DFT results

crystal  symmetry  case  theory  remark  E<sub>vac</sub> − E<sub>F</sub> [eV]  expt.
monoclinic In<sub>4</sub>Sr<sub>3</sub>Ge<sub>2</sub> (1 1 0)  C2/m  8.6 Å film  HSE06  -  3.46  -
L12 Fe<sub>3</sub>Ge (3 1 1)  -  5.4 Å film  PBEsol  -  4.41  -
tetragonal PdRhLaP<sub>2</sub> (1 0 0)  P4/nmm  8.4 Å film  rVV10  -  4.21  -
hexagonal ReO<sub>3</sub> (rhenium(VI) oxide)  P6/mmm  (10-10) face, 12.3 Å film  HSE06  -  6.88  ReO3 (Pm-3m): work function 6.75 eV (polycrystalline thin film)
orthorhombic Cr<sub>5</sub>V (0 1 0)  Cmmm  6.0 Å film  r2SCAN+rVV10  -  5.03  -
rhombohedral Pd<sub>3</sub>Ge<sub>4</sub> (11-20)  R-3m  3.9 Å film  HSE06  -  4.85  -
tetragonal FeCa<sub>4</sub>O<sub>5</sub> (1 0 0)  I4/m  14.7 Å film  PBEsol  -  1.69  -
La5In3  I4/mcm  (101) surface, 11.0 Å film  PBEsol  -  3.21  -
rhombohedral ZnZr<sub>2</sub>N (11-20)  R-3m  8.1 Å film  HSE06  -  3.09  -
orthorhombic In<sub>2</sub>RhLa (0 0 1)  Cmcm  15.8 Å film  BEEF-vdW  -  4.12  -
tetragonal AlCoFe<sub>4</sub> (1 0 1)  P4/mmm  10.7 Å film  HSE06  -  3.93  -
La3B4  Immm  (100) surface, 4.8 Å film  HISS  -  2.46  -
Mo<sub>4</sub>VSi<sub>3</sub>  -  (101)-oriented slab, about 11 Å thick (on the ordered crystal's own axes), with W for the outermost Mo  PBEsol  -  4.54  -
tetragonal ScMg<sub>4</sub>Ca<sub>3</sub> (1 1 0)  P4/mmm  10.7 Å film  PBEsol  -  3.29  -
Mg5Zn4Al4  I4/m  (101) surface, 3.8 Å film  PBEsol+D3(BJ)  -  3.76  -
tetragonal SnIn<sub>2</sub>Au<sub>4</sub>Sb (1 0 0)  I4/mmm  8.4 Å film  r²SCAN  doubtful  4.38  -